DFT (LDA) run on anatase TiO2 [I4_1/amd, No. 141] finished: average high-frequency dielectric constant = 6.735, n_avg (long-wavelength limit, mean over directions) = 2.595, double refraction (ne − no) = -0.109 [measured: electronic permittivity = 6.25 (anatase, at 600 nm), refractive index = 2.5 (anatase, visible light, approximate average value), size of the birefringence = 0.073 (anatase, at 589 nm)]
DFT-r2SCAN run on ordered AlP0.5Sb0.5 [P3m1, No. 156], ε_biax = +1% in the (0001) plane (remark: without LO-TO splitting) finished: ω_max(Γ) = 414 cm-1
DFT-r2SCAN run on Ag2CaSe2 [P-3m1, No. 164] (remark: without LO-TO splitting) finished: ω_max(Γ) = 190 cm-1
RS-DDH run on Sn2O3 [P2_1/c, No. 14], biaxially strained by -2.25% in the (001) plane, cell otherwise fixed finished: calculated band-gap energy = 2.32 eV
DFT-PBEsol run on TiNbGa2As2 [P4mm] finished: formation energy = -0.52 eV/atom
DFT-HSE06 run on HgS [P4_2/mnm, No. 136] finished: formation energy = -0.23 eV/atom [measured: HgS (phase not stated): formation enthalpy = -58.2 kJ/mol, or -0.302 eV/atom (298 K)]
HSE06+D3(BJ) run on Sc2S3 [P-3m1, No. 164] (remark: doubtful: it includes the strain energy of another functional's geometry) finished: formation energy = -2.22 eV/atom [measured: Sc2S3 (Fddd): formation enthalpy = -1171.5 kJ/mol (298 K)]
LAK run on GaBa2Si [Amm2, No. 38] finished: density of states N(E) averaged over approximately EF ± 0.2 eV = 0.648 states/eV per atom, Fermi velocity averaged over the Fermi surface = 2.530 10⁵ m/s
DD-RSH-CAM run on rock-salt NaCl [Fm-3m], +1.6% biaxial strain in the (110) plane finished: calculated band-gap energy = 8.63 eV [measured: unstrained NaCl (cubic, Fm-3m): band gap = 8.8 eV]
DFT-PBEsol run on Ga3Ti4Y4Ge [I4mm, No. 107], lattice parameters set to Y4Ti4Si3Ge values finished: density of states N(E) averaged over approximately EF ± 0.4 eV = 1.238 states/eV per atom
HISS run on ordered Zr0.5Ti0.5Si [P2_1/m, No. 11] (remark: doubtful: it includes the strain energy of another functional's geometry) finished: relative total energy (Pmn21 phase taken as zero) = 22.16 meV/atom
DFT-PBEsol run on MgCd2ZnTe4 [Pmm2] finished: formation energy = -0.49 eV/atom
DFT-r2SCAN run on SnAlS2 [R-3m, No. 166] finished: ab-plane ρ × λ = 19.86 10⁻¹⁶ Ω m², ρλ figure of merit for c-axis transport = 53.90 10⁻¹⁶ Ω m²
DFT-HSE06 run on Ca2Ba2SiGeS8 [Pm, No. 6] finished: lattice parameter along the a axis = 6.624 Å, unit cell dimension b = 6.737 Å, unit-cell parameter c = 8.371 Å, ρ_calc = 3.323 g/cm3, mean nearest-neighbour (NN) spacing = 2.387 Å, angle β between the conventional lattice vectors a and c = 107.7 deg
PBEsol+D3(BJ) run on Cd3MgS2Se2 [R3m, No. 160], 3 GPa finished: calculated minimum direct band gap = 0.829 eV
HSE12 run on PbNb2C [P6_3/mmc, No. 194] finished: calculated band-gap energy = 0.00 eV
DFT-PBEsol run on ordered In0.5Al0.5Bi [Pmmn, No. 59] (remark: without LO-TO splitting) finished: ω_max(Γ) = 206 cm-1
DFT-PBEsol run on YScInN3 [I4mm], +0.8% biaxial strain in the (001) plane finished: volume = 12.9 A^3/atom
DFT-r2SCAN run on TaV [P4/nmm, No. 129] (remark: doubtful) finished: electron-phonon resistivity at 300 K = 37.4 μΩ-cm
N12 run on TiZnAg2Te4 [I-4, No. 82] finished: formation energy = -0.24 eV/atom
DFT-r2SCAN run on CaH4Se2Br2 [C2/m, No. 12] finished: electron effective mass = 0.80 m₀
BEEF-vdW run on BiSbO4 [P1, No. 1] (remark: doubtful) finished: hole effective mass (harmonic mean over directions) = 4.318 m₀
DFT-r2SCAN run on Ga2PdLaSi [I4mm, No. 107] finished: density of states N(E) averaged over approximately EF ± 0.2 eV = 0.309 states/eV per atom
PET-OMAD-S (machine-learned potential) run on InAlPSb [P2221] finished: bulk modulus B = 57 GPa